Calculated properties

rock-salt lutetium monoselenide (space group Fm-3m) by r2SCAN meta-GGA => lattice constant a 5.606 Å, density 9.576 g/cm³, mean distance to the nearest neighbour 2.803 Å, mean distance from Se to its 6 nearest neighbours 2.803 Å; vs lab value: a = 5.572 Å (NaCl type, 298 K)